Simulation summary

Crystal & Space group & Case & Functional & Remark & Result \\
\hline
trigonal ordered AlTe$_{0.25}$Se$_{0.25}$S$_{0.5}$ & #156 & (0001)-plane biaxial strain: +0.5% & PBE+D3(BJ) & - & energy relative to the unstrained structure 0.400 meV per atom; average in-plane normal stress (+ tensile, − compressive) 0.560 GPa \\
tetragonal ordered SrHf$_{0.5}$Ti$_{0.5}$O$_3$ & #87 & (001)-plane biaxial strain: -1% & PBEsol & - & energy relative to the unstrained structure 2.742 meV per atom; average in-plane normal stress (+ tensile, − compressive) -3.246 GPa \\
murashkoite (FeP) & - & (001)-plane biaxial strain: -1% & PET-OMat-S (machine-learned potential) & - & energy relative to the unstrained structure 2.820 meV per atom; average in-plane normal stress (+ tensile, − compressive) -4.021 GPa \\
wurtzite ZnTe & - & (0001)-plane biaxial strain: +1% & Stillinger-Weber (force field) & - & energy relative to the unstrained structure 1.535 meV per atom; average in-plane normal stress (+ tensile, − compressive) 0.877 GPa \\
rocksalt AlN & - & (111)-plane biaxial strain: -1% & PBEsol & - & energy relative to the unstrained structure 3.947 meV per atom; average in-plane normal stress (+ tensile, − compressive) -7.574 GPa \\
trigonal gold chromium telluride AuCrTe$_2$ & #164 & (11-20)-plane biaxial strain: +2% & PET-OMat-S (machine-learned potential) & - & energy relative to the unstrained structure 4.088 meV per atom; average in-plane normal stress (+ tensile, − compressive) 1.368 GPa \\
orthorhombic aluminum niobium oxide AlNbO$_4$ & #30 & (100)-plane biaxial strain: -2.25% & r²SCAN & - & energy relative to the unstrained structure 14.02 meV per atom; average in-plane normal stress (+ tensile, − compressive) -10.25 GPa \\
HfWTi3C5 & R3m & +3% uniaxial strain along [0001] & PET-OMAD-S (machine-learned potential) & - & energy relative to the unstrained structure 9.928 meV per atom; uniaxial tensile stress (negative in compression) 10.44 GPa \\
tetragonal strontium titanium niobium oxide Sr$_2$TiNbO$_6$ & #87 & (001)-plane biaxial strain: +3% & SevenNet-0 (machine-learned potential) & - & energy relative to the unstrained structure 18.13 meV per atom; average in-plane normal stress (+ tensile, − compressive) 7.084 GPa \\
Sc2GaIn3N6 & Cm & -1% biaxial strain in the (100) plane & PBEsol & - & energy relative to the unstrained structure 2.447 meV per atom; average in-plane normal stress (+ tensile, − compressive) -3.332 GPa \\
tetragonal SrAl$_4$ intermetallic & #139 & +1.5% uniaxial strain parallel to [001] & PET-MAD-S 1.6 (machine-learned potential) & - & energy relative to the unstrained structure 1.227 meV per atom; uniaxial tensile stress (negative in compression) 1.208 GPa \\
InGa2P3 & P3m1 & +1.5% biaxial strain in the (0001) plane, other dimensions held & GFN1-xTB (tight binding) & - & energy relative to the unstrained structure 5.266 meV per atom; average in-plane normal stress (+ tensile, − compressive) 2.317 GPa \\
LaY & P3m1 & +2.25% shear strain between [1-100] and [11-20] & MACE-MPA-0 (machine-learned potential) & - & energy relative to the unstrained structure 1.060 meV per atom; τ$_{shear}$ 0.431 GPa \\
tetragonal ordered Ga$_{0.25}$Al$_{0.75}$N & #115 & -3.6% biaxial strain in (110), no Poisson relaxation & CHGNet 0.3.0 (machine-learned potential) & - & energy relative to the unstrained structure 38.68 meV per atom; average in-plane normal stress (+ tensile, − compressive) -15.88 GPa \\
hexagonal tungsten molybdenum nitride W$_2$Mo$_5$N$_7$ & #187 & (0001)-plane biaxial strain: +1% & PET-MAD-S 1.6 (machine-learned potential) & - & energy relative to the unstrained structure 3.224 meV per atom; average in-plane normal stress (+ tensile, − compressive) 4.897 GPa \\
Au2ZnSnTe4 & I-42m & +1.12% shear strain between [110] and [001] & MACE-MPA-0 (machine-learned potential) & - & energy relative to the unstrained structure 0.167 meV per atom; τ$_{shear}$ 0.146 GPa \\
monoclinic Si$_6$GeSn$_5$ & #8 & sheared by +2.25% between the [010] and [001] axes & PBE+D3(BJ) & - & energy relative to the unstrained structure 0.904 meV per atom; τ$_{shear}$ 0.456 GPa \\
orthorhombic ordered Ga$_{0.5}$Al$_{0.5}$P$_{0.75}$As$_{0.25}$ & #38 & -2.4% uniaxial strain parallel to [010] & PBEsol+D3 & - & energy relative to the unstrained structure 4.816 meV per atom; uniaxial tensile stress (negative in compression) -3.083 GPa \\
trigonal ordered GaTe$_{0.25}$Se$_{0.5}$S$_{0.25}$ & #156 & (0001)-plane biaxial strain: -3% & PBE+D3(BJ) & - & energy relative to the unstrained structure 16.54 meV per atom; average in-plane normal stress (+ tensile, − compressive) -3.608 GPa \\
Nb$_4$AlC$_3$ MAX phase & - & uniaxial strain ∥ [1-100]: +1.5%, transverse dimensions constant & PET-OMat-S (machine-learned potential) & - & energy relative to the unstrained structure 3.493 meV per atom; uniaxial tensile stress (negative in compression) 5.586 GPa \\
hexagonal ordered W$_{0.5}$Mo$_{0.5}$Se$_2$ & #187 & (0001)-plane biaxial strain: +3% & GFN1-xTB (tight binding) & - & energy relative to the unstrained structure 18.43 meV per atom; average in-plane normal stress (+ tensile, − compressive) 4.832 GPa \\
monoclinic chromium aluminum boride CrAlB$_3$ & #8 & (001)-plane biaxial strain: -1% & PBEsol & - & energy relative to the unstrained structure 3.151 meV per atom; average in-plane normal stress (+ tensile, − compressive) -5.574 GPa \\
calcium chloride CaCl$_2$ & - & 2D sheet, biaxially strained in plane by +1.2% & MACE-MPA-0 (machine-learned potential) & - & energy relative to the unstrained structure 1.281 meV per atom; avg. in-plane σ$_{2D}$ (tension > 0) 0.333 N/m \\
SiGe & P21/m & +2.4% biaxial strain in the (001) plane, other dimensions held & GFN1-xTB (tight binding) & - & energy relative to the unstrained structure 13.91 meV per atom; average in-plane normal stress (+ tensile, − compressive) 3.732 GPa \\
orthorhombic ordered Sn$_{0.5}$Si$_{0.5}$O$_2$ & #30 & sheared by +3.38% between the [001] and [010] axes & MACE-MPA-0 (machine-learned potential) & - & energy relative to the unstrained structure 1.246 meV per atom; τ$_{shear}$ 1.200 GPa \\
Si4Ge3C & P-43m & -1.5% uniaxial strain along [111] & PET-OMAD-S (machine-learned potential) & - & energy relative to the unstrained structure 1.495 meV per atom; uniaxial tensile stress (negative in compression) -2.097 GPa \\
cubic ordered SrZr$_{0.5}$Ti$_{0.5}$O$_3$ & #225 & uniaxial strain ∥ [001]: -3%, transverse dimensions constant & PBE & - & energy relative to the unstrained structure 13.45 meV per atom; uniaxial tensile stress (negative in compression) -11.05 GPa \\
orthorhombic niobium molybdenum sulfide NbMo$_3$S$_8$ & #44 & -2.4% uniaxial strain parallel to [100] & LDA & - & energy relative to the unstrained structure 7.204 meV per atom; uniaxial tensile stress (negative in compression) -5.659 GPa \\
rhombohedral ordered Cd$_{0.4}$Zn$_{0.6}$S$_{0.6}$Te$_{0.4}$ & #160 & +1% biaxial strain in (11-20), no Poisson relaxation & PBEsol & - & energy relative to the unstrained structure 1.583 meV per atom; average in-plane normal stress (+ tensile, − compressive) 1.241 GPa \\
wurtzite GaSb & #186 & -0.5% uniaxial strain parallel to [11-20] & r²SCAN & doubtful: the cell may not be fully relaxed & energy relative to the unstrained structure 0.266 meV per atom; uniaxial tensile stress (negative in compression) -0.339 GPa \\
trigonal tantalum niobium nitride Ta$_2$NbN$_3$ & #143 & -1.6% uniaxial strain parallel to [11-20] & SevenNet-0 (machine-learned potential) & - & energy relative to the unstrained structure 1.503 meV per atom; uniaxial tensile stress (negative in compression) -2.557 GPa \\
orthorhombic TaW intermetallic & #65 & +1.5% uniaxial strain parallel to [100] & PET-OMAD-S (machine-learned potential) & - & energy relative to the unstrained structure 1.906 meV per atom; uniaxial tensile stress (negative in compression) 2.496 GPa \\